Y₈P₃NS₃ (R-3m, rhombohedral) was studied in DFT-r2SCAN, where its mean atoms-in-molecules (AIM) basin volume for Y equals 17.6 Å³, its mean atoms-in-molecules (AIM) basin volume for P equals 30.7 Å³, its mean atoms-in-molecules (AIM) basin volume for N equals 18.9 Å³ and its mean atoms-in-molecules (AIM) basin volume for S equals 28.2 Å³.
Within DFT-r2SCAN, Zr6AlSb2 (P-62m) is found to have an absorptive part of the interband relative permittivity at 0.5 eV of 32, an absorptive part of the interband relative permittivity at 0.75 eV of 35, an absorptive part of the interband relative permittivity at 1 eV of 32, an absorptive part of the interband relative permittivity at 1.25 eV of 36, an absorptive part of the interband relative permittivity at 1.5 eV of 35 and an absorptive part of the interband relative permittivity at 2 eV of 19.
Re₂La₁₀Br₁₅ (P-1, triclinic) was studied in r²SCAN+rVV10, where its fully spin-polarised energy range at the top of the valence band equals 0.10 eV and its width of the fully spin-polarized energy window above the CBM equals 0.05 eV.
Within DFT-r2SCAN, NpRb₂F₈ (I4/mmm, tetragonal) is found to have a VB1–VB2 splitting in the spin channel of the VBM of 1.32 eV and an energy distance to the opposite-spin VBM of 1.42 eV.
Within DFT-r2SCAN, Zn₅Ni₅La₂ (Pmmm, orthorhombic) is found to have an absorptive part of the interband relative permittivity at 0.5 eV of 79, an absorptive part of the interband relative permittivity at 0.75 eV of 49, an absorptive part of the interband relative permittivity at 1 eV of 33, an absorptive part of the interband relative permittivity at 1.25 eV of 27, an absorptive part of the interband relative permittivity at 1.5 eV of 21 and an absorptive part of the interband relative permittivity at 2 eV of 13.
Within DFT-r2SCAN, GaCuNiSr (R3m, rhombohedral) is found to have an average volume per atom of 20 Å³ per atom.
Within r²SCAN+rVV10, SbAtBr₂ (C2/m, monoclinic) is found to have a m*_DOS,h of 1.2 m0, a Nv at 300 K of 3.2e+19 cm⁻³ and an energy spacing of the two uppermost valence bands of 0.18 eV.
Within DFT-r2SCAN, HfPdCuSi2 (I-4m2) is found to have a bulk modulus B of 171 GPa.
Within DFT-r2SCAN, Y6Ir2O (P21/c) is found to have a Drude plasma frequency of 1.58 eV, a √⟨v_F²⟩ of 1.79 ×10⁵ m/s, a ρλ of 38.2 ×10⁻¹⁶ Ω m², an ωp,min of 1.50 eV, a highest plasma frequency ωp in any direction of 1.65 eV and a ρλ along the most favorable axis of 34.8 ×10⁻¹⁶ Ω m².
Within DFT-r2SCAN, Sn₂Ga₂Zn (P4/mbm, tetragonal) is found to have a DOS(EF) of 0.41 per eV per atom.
Within DFT-r2SCAN, FeTi₆Sb₂ (P-62m, hexagonal) is found to have a number of 3d electrons per titanium atom in filled states of 3.0, a DOS-weighted average of E − EF over occupied Ti 3d states of -1.44 eV, a number of 3d electrons per iron atom in filled states of 6.9, a DOS-weighted average of E − EF over occupied Fe 3d states of -2.20 eV, a number of 5s electrons per antimony atom in filled states of 1.5 and a DOS-weighted average of E − EF over occupied Sb 5s states of -10.46 eV.
Within DFT-r2SCAN, Pd₃NiZr₃As₄ (Pm, monoclinic) (remark: metallic, and in good metals electrons carry most of the heat) is found to have a bulk/shear modulus ratio of 2.30, a longitudinal speed of sound of 5.15 km/s, a shear sound velocity of 2.70 km/s, a mean sound speed of 3.02 km/s, a Debye temperature of 345 K and a minimum lattice thermal conductivity κ_min of 0.86 W/(m K).
Within DFT-r2SCAN, GaAu₃La₄ (Pmm2, orthorhombic) is found to have an unscreened intraband plasma energy of 3.17 eV, a smallest eigenvalue of the unscreened plasma frequency tensor of 2.19 eV, a ħω of the lowest plasmon of 12.02 eV, a plasmonic figure of merit −ε′/ε″ at 633 nm of 0.44, a solar absorptance αs (opaque) of 39 % and a VLT (10 nm film) of 34 %.
Within r²SCAN+rVV10, C₁₂H₂₆O₂ (P2₁/c, monoclinic) is found to have an electron effective mass me* along the b direction of 1.8 m0, an electron effective mass along [100] of 3.1 m0 and an electron effective mass perpendicular to the ab plane of 16 m0.
Within DFT-r2SCAN, Al₃V₂Ti₄C₃ (C2/c, monoclinic) is found to have a reflectance at 450 nm of 46 %, a reflectance at 550 nm of 46 %, a reflectance at 633 nm of 46 % and a reflectance at 650 nm of 46 %.
NiAg₂F₈ (P2₁/c, monoclinic) was studied in r²SCAN+U, where its effective mass of electrons at an angle of 29° to [101] equals 0.78 m0, its effective mass of electrons at an angle of 9° to [10−1] equals 1.8 m0 and its electron effective mass me* along the b direction equals 22 m0.
Ta₃Bi₂S₆ (P6₃/mcm, hexagonal) was studied in DFT-r2SCAN, where its N_6s(EF) of Bi in states/(eV·Bi atom) equals 0.007, its N_6p(EF) of Bi in states/(eV·Bi atom) equals 0.11, its N_5d(EF) of Ta in states/(eV·Ta atom) equals 0.78 and its N_3p(EF) of S in states/(eV·S atom) equals 0.096.
Within DFT-r2SCAN, In₂Pd₂Mg (P-3m1, trigonal) is found to have a number of 4d electrons per palladium atom in filled states of 9.5, a DOS-weighted average of E − EF over occupied Pd 4d states of -3.18 eV, a number of 5s electrons per indium atom in filled states of 1.2, a DOS-weighted average of E − EF over occupied In 5s states of -5.87 eV, a number of 5p electrons per indium atom in filled states of 2.2 and a DOS-weighted average of E − EF over occupied In 5p states of -2.94 eV.
Within DFT-HSE06, RuSnCa₂O₆ (P2₁/c, monoclinic) is found to have a calculated smallest direct gap of 2.04 eV.
PbInPuBr6 (P-31c) was studied in r²SCAN+U, where its Pu–Br nearest-neighbor distance equals 2.89 angstrom, its Pb–Br nearest-neighbor distance equals 3.04 angstrom and its In–Br nearest-neighbor distance equals 3.31 angstrom.
Within DFT-r2SCAN, CuPd₄ (I4/mmm, tetragonal) is found to have a ΔHf of 0.0 eV/atom.
Within DFT-r2SCAN, CdRa₂Ge₂O₇ (P-42₁m, tetragonal) is found to have a number of 4d electrons per cadmium atom in filled states of 10, a barycentre of the filled part of the Cd 4d band referenced to the valence band edge Ev of -5.88 eV, a number of 4s electrons per germanium atom in filled states of 0.5, a barycentre of the filled part of the Ge 4s band referenced to the valence band edge Ev of -6.32 eV, a number of 4p electrons per germanium atom in filled states of 1.0 and a barycentre of the filled part of the Ge 4p band referenced to the valence band edge Ev of -3.25 eV.
Within r²SCAN+rVV10, C16H4AgCl4N8 (I41/a) is found to have a ΔHf of 0.2 eV/atom.
Cs2TlIrF6 (Fm-3m) was studied in r²SCAN shifted to the HSE06 gap, where its direct-transition absorption onset at α = 10 × 10⁴ cm⁻¹ equals 6.26 eV, its direct-transition absorption coefficient α(589 nm) equals 0.00 per μm and its ideal solar cell efficiency for a 0.5 μm thick absorber with direct absorption only equals 0.0 %.